compound, symmetry, system, method, remark, result, measured
diamond cubic silicon, #227, "Pt at an interstitial site, charge-neutral", r2SCAN, "rough, as an atom is too loosely held to be harmonic", stretching force constant between Pt and Si (the 6 nearest Si) 6.0 eV/Å², -
gaseous WF3Cl3⁻, -, "doublet, anion of: trichlorotrifluorotungsten", ωB97X-D3(BJ), -, shortest W-F distance (center to ligand) 1.852 Å; longest W-F distance (center to ligand) 1.909 Å; W-Cl distance (center to ligand) 2.354 Å; smallest Cl-W-Cl angle 91 degrees; largest Cl-W-Cl angle 178 degrees; smallest Cl-W-F angle 89 degrees, -
amorphous indium gallium zinc oxide with an atomic ratio of In:Ga:Zn = 5:1:6, -, "Zn atom (bonded to 5 O; 3.82 Å from the defect) at an O vacancy holding two H (charge 0; as two H on metals; the missing O was bonded to 2 In and 1 Ga; nearest metals Ga at 1.8 Å, In at 2.1 Å, Zn at 3.0 Å, In at 3.2 Å and Zn at 3.4 Å)", r2SCAN, "such values missed their lab check; a learned potential made the glass; includes a lasting rearrangement of the glass; the sign means little, as η is near 1", quadrupole coupling C_Q of ⁶⁷Zn 11.5 MHz; field-gradient asymmetry η 0.96, -
silicon-rich amorphous SiN:H containing 13 at.% hydrogen (modeled as Si₅₂N₅₆H₁₆), -, "reaction Si-N + H2O → Si-OH + H-N of one molecule with one Si-N bond, for cleavage of one 1.78 Å bond selected for a low saddle-point energy, between the attacked Si (bonded to 3 N, 1 Si) and the leaving N (bonded to 3 Si, at 103° and 113° to the bond)", transition-state theory on r2SCAN+rVV10, not checked against measurements; the glass is a bond-switching model; no tunnelling or back reaction, "log10 of the prefactor in s⁻¹ (including the zero-point term, 900 °C) 13.5", -
bare (111)-oriented iridium surface, -, "N atom (in C6H18HfN3; bonded to 2 C and Hf, and to Ir of the surface; one of 2 alike) of the adsorbed product of the step Hf(NMe2)4 → Hf(NMe2)3* + NMe2*, coverage 0.98 × 10¹⁴ cm⁻²", r2SCAN on r2SCAN+rVV10 geometries, the product may have lower forms, "Bader charge of N (ground state) -1.18 e; Bader charge of N (with the core hole, counting its charge) -1.17 e; adsorbate's gain of Bader electrons with the core hole (which overstates the charge transfer) 0.70", -
the gas-phase dissociative electron attachment e⁻ + GeMe3(NC4H8) → GeMe3⁻ + NC4H8, -, ligand: pyrrolidino, PBE0-D3(BJ)//ωB97X-D3(BJ), not checked against measurements, thermochemical threshold energy at 0 K 1.95 eV, -
RhAl (rhodium aluminide), #221, "freestanding 0.77 nm thick membrane with (111) surface orientation, made, 9 atomic planes thick, aluminum outermost on each side", r2SCAN, -, density of states at the Fermi level 0.272 states/(eV atom), -
gas-phase dissociation Al(EtCp)Me⁺ → Al(EtCp)⁺ + CH3, -, -, ωB97M-V//ωB97X-D3(BJ), not checked against measurements, dissociation energy at 0 K 3.69 eV, -
a parallel bilayer of H-MoTe2 in AbA BcB stacking, -, "under a vertical pressure of 2 GPa, sites lettered from the bottom, anions in capitals", rev-vdW-DF2, not checked against measurements; sensitive to the choice of valence shells, interlayer spacing between the facing atomic planes 3.195 Å, -
B32 sodium thallide, -, -, r2SCAN, the lattice has imaginary phonons at 295 K in one or more functionals, lattice constant a 7.489 Å, a = 7.473 Å (B32 (NaTl type))
oxygen vacancy with incorporated hydrogen near the interface between amorphous Al₂O₃ and the amorphous InGa₃Zn₂O₈ beneath it, -, "depth in a-InGa₃Zn₂O₈ = 4.9 Å, relative to interface 1", HSE06, one site in one model; not checked against measurements, binding energy (positive if bound) relative to interstitial H 5.5 Å into the amorphous InGa3Zn2O8 (Fermi level at the CBM of amorphous InGa3Zn2O8) -0.17 eV, -
Re₂Al intermetallic, #139, Al_Re–V_Re defect complex, RPBE + transition-state theory with r2SCAN vibrations, the same calculation in r2SCAN missed its lab check on diffusion in compounds; a lower path may exist, log10 of the defect's own diffusion coefficient in cm²/s at 300 °C (along c) -36.3, -
amorphous SiO2 with 4.1 F per nm², -, "etch step (*O)2SiF2 + COF2(g) → (*O)SiF3 + *OCOF (COF2 breaking the Si-O back bond), at the Si that starts bonded to F at 1.56, F at 1.58, O at 1.60 and O at 1.61 Å, whose 1.61 Å bond breaks, 1.45 nm² cell", transition-state theory on HSE06-D3(BJ)//r2SCAN+rVV10 with a ωB97M-V cluster correction, "r2SCAN+rVV10 missed its lab check on barriers; one patch of a glass that a learned potential made; one site of one small amorphous model; the surface is metastable, as it has a lower form", "log10 of the rate of crossing the barrier in s⁻¹ (from the gas at 1 Torr, per free site, 25 °C) -27.3; log10 of the rate of crossing the barrier in s⁻¹ (from the gas at 1 Torr, per free site, 250 °C) -15.3; log10 of the rate of crossing the barrier in s⁻¹ (from the gas at 1 Torr, per free site, 600 °C) -8.7; log10 of the rate constant of crossing the barrier in s⁻¹ (from the adsorbed state, 25 °C) -21.2; log10 of the rate constant of crossing the barrier in s⁻¹ (from the adsorbed state, 250 °C) -7.5; log10 of the rate constant of crossing the barrier in s⁻¹ (from the adsorbed state, 600 °C) -0.2", -
HfO₂ (hafnium dioxide), #29, "Zr at the Hf position, energetically preferred configuration in each charge state", r2SCAN, not checked against measurements, "relaxation volume (charge -1, Fermi level at the valence band top) 3.7 Å³; relaxation volume (charge -1, Fermi level at the conduction band bottom) 1.9 Å³", -
amorphous Al₂O₃ surface bearing 7.2 OH groups per nm², -, "tricarbonyl(trimethylenemethane)ruthenium adsorbed on a full inhibitor layer of bis(dimethylamino)dimethylsilane (bound by SiMe2(NMe2)2 + H* → SiC4H12N* + C2H7N; 1.8 per nm²), 1.11 nm² surface unit cell", HSE06-D3(BJ)//r2SCAN+rVV10, not checked against measurements; one patch of a glass that a learned potential made; the slab has a lower form, molecular adsorption energy (negative if bound) -0.57 eV, -
bare (0001)-oriented cobalt surface, -, "surface Co atom (bonded to H and 9 Co; level with the adsorbate-free surface's top heavy atom; one of 3 alike) beside reacted EtSH (split into C2H5S (on Co) and H (on Co)), coverage 1.19 × 10¹⁴ cm⁻²", r2SCAN on r2SCAN+rVV10 geometries, other products may be lower, "Bader charge of Co (ground state) 0.11 e; Bader charge of Co (with the core hole, counting its charge) -0.02 e; local spin moment of Co (ground state) 1.82 μB; local spin moment of Co (with the core hole) 0.48 μB", -